{"formula": "BaTeSe3", "sg": "Pnma", "case": "(001) surface, ending in Se over Ba", "xc": "r2SCAN+rVV10", "theoretical gap at face [eV]": 1.46}
{"formula": "(012)-oriented SrNb2O6 surface", "sg": "P21/c", "case": "terminated by 2 O over SrO2", "xc": "r²SCAN", "theoretical gap at face [eV]": 3.09}
{"formula": "(010)-oriented Sr2MnZrS5 surface", "sg": "Cmc21", "case": "terminated by a half layer of S over MnS", "xc": "r²SCAN", "theoretical gap at face [eV]": 0.24}
{"formula": "(01-12)-oriented Bi4In2S9 surface", "sg": "P-3c1", "case": "terminated by S over 2 S", "xc": "r2SCAN+rVV10", "theoretical gap at face [eV]": 0.95}
{"formula": "(10-11)-oriented Th3N4 surface", "sg": "R-3m", "case": "terminated by N over Th", "xc": "r²SCAN", "theoretical gap at face [eV]": 0.39}
{"formula": "(001)-oriented Cu4TiS4 surface", "sg": "I-42m", "case": "terminated by Cu over 2 S", "xc": "r²SCAN", "theoretical gap at face [eV]": 1.22}
{"formula": "(10-2)-oriented TlH2PO4 surface", "sg": "P21/c", "case": "terminated by a half layer of Tl2H over O", "xc": "r²SCAN", "theoretical gap at face [eV]": 4.22}
{"formula": "(0001)-oriented CaCrF6 surface", "sg": "R-3", "case": "terminated by a half layer of Ca over 3 F", "xc": "r2SCAN+U", "theoretical gap at face [eV]": 0.47}
{"formula": "CaSn(BO3)2", "sg": "R-3", "case": "(10-14) surface, ending in O over O and B", "xc": "r²SCAN", "theoretical gap at face [eV]": 3.39}
{"formula": "(001)-oriented CaAsO3 surface", "sg": "P-1", "case": "terminated by AsO2 over As", "xc": "r²SCAN", "theoretical gap at face [eV]": 4.06}
{"formula": "(100)-oriented orthorhombic DyAlO3 surface", "case": "terminated by 2 O over Dy", "xc": "r²SCAN", "remark": "4f levels left out", "theoretical gap at face [eV]": 4.08}
{"formula": "(010)-oriented K3Zr(SO4)F5·H2O surface", "sg": "P21/c", "case": "terminated by O (out of SO2) over H, O, SO (out of SO2), H, O, O, 2 K, F, K, ZrF2, F, F, F, F, ZrF2, K, F, 2 K, O, O, H and SO2", "xc": "r²SCAN", "theoretical gap at face [eV]": 5.56}
{"formula": "(110)-oriented Sr2CaSbN surface", "sg": "P4/mmm", "case": "terminated by a half layer of Sr over CaSbN", "xc": "r2SCAN+rVV10", "remark": "The ionisation energy lies outside the usual range, so it may be wrong", "theoretical gap at face [eV]": 0.14}
{"formula": "MgV2O6", "sg": "C2/c", "case": "(100) surface, ending in O over O, V and O", "xc": "r²SCAN", "theoretical gap at face [eV]": 2.21}
{"formula": "(010)-oriented K2SnSe3 surface", "sg": "P-1", "case": "terminated by K over Se", "xc": "r2SCAN+rVV10", "theoretical gap at face [eV]": 2.09}
{"formula": "LiCoF4", "sg": "P21/c", "case": "(010) surface, ending in F over F and LiCo", "xc": "r2SCAN+U", "theoretical gap at face [eV]": 2.24}
{"formula": "(011)-oriented Ba3GaS4Br surface", "sg": "Pnma", "case": "terminated by Br over Ba", "xc": "r2SCAN+rVV10", "theoretical gap at face [eV]": 3.48}
{"formula": "(001)-oriented orthorhombic CsPbBr3 surface", "case": "terminated by 2 Br over Br", "xc": "r2SCAN+rVV10", "theoretical gap at face [eV]": 2.33}
{"formula": "(110)-oriented Al4SnO7 surface", "sg": "Pmn21", "case": "terminated by O over Sn", "xc": "r²SCAN", "theoretical gap at face [eV]": 3.65}
{"formula": "(001)-oriented SiO2 surface", "sg": "P-1", "case": "terminated by O over Si", "xc": "r²SCAN", "theoretical gap at face [eV]": 2.76}
{"formula": "(10-14)-oriented Na2Hf(OH)6 surface", "sg": "R-3", "case": "terminated by H over OH, NaOH and O", "xc": "r2SCAN+rVV10", "theoretical gap at face [eV]": 4.81}
{"formula": "(010)-oriented PN2H surface", "sg": "P212121", "case": "terminated by H over N and N", "xc": "r²SCAN", "theoretical gap at face [eV]": 3.31}
{"formula": "(011)-oriented beta-BaP2O6 surface", "case": "terminated by BaO over PO2", "xc": "r²SCAN", "theoretical gap at face [eV]": 4.24}
{"formula": "KTb2CuS4", "sg": "Cmcm", "case": "(001) surface, ending in half a plane of KCuS over S", "xc": "r²SCAN", "remark": "4f levels left out", "theoretical gap at face [eV]": 0.68}
{"formula": "(10-10)-oriented Ba3CaBi2O9 surface", "sg": "P-3m1", "case": "terminated by a half layer of O over BaBiO, 2 O and BaCaO", "xc": "r²SCAN", "theoretical gap at face [eV]": 0.00}
{"formula": "(0001)-oriented CaAl2Si2-type BaMg2As2 surface", "case": "terminated by a half layer of Ba over As", "xc": "r2SCAN+rVV10", "remark": "The ionisation energy lies outside the usual range, so it may be wrong", "theoretical gap at face [eV]": 0.70}
{"formula": "(40-1)-oriented Li2Nb4O11 surface", "sg": "C2/m", "case": "terminated by O over Li (out of LiO), a half layer of Nb, 2 O, O (out of LiO) and Nb", "xc": "r2SCAN+rVV10", "theoretical gap at face [eV]": 2.32}
{"formula": "(110)-oriented ordered Sr0.8Ca0.2O surface", "sg": "I4/m", "case": "terminated by SrO over SrO and CaO", "xc": "r²SCAN", "theoretical gap at face [eV]": 2.72}
{"formula": "(110)-oriented CaAgGe2O6 surface", "sg": "C2/c", "case": "terminated by O over Ca", "xc": "r²SCAN", "theoretical gap at face [eV]": 0.76}
{"formula": "(010)-oriented Ca2ScMoO6 surface", "sg": "P21/c", "case": "terminated by O over O and Ca", "xc": "r2SCAN+U", "theoretical gap at face [eV]": 0.76}
{"formula": "(110)-oriented ordered Mg0.5Cd0.5Te surface", "sg": "I-42d", "case": "terminated by MgCdTe2 over MgCdTe2", "xc": "r2SCAN+rVV10", "theoretical gap at face [eV]": 2.12}
{"formula": "(111)-oriented double perovskite Ba2YSbO6 surface", "case": "terminated by a half layer of Y over BaO3", "xc": "r²SCAN", "theoretical gap at face [eV]": 1.75}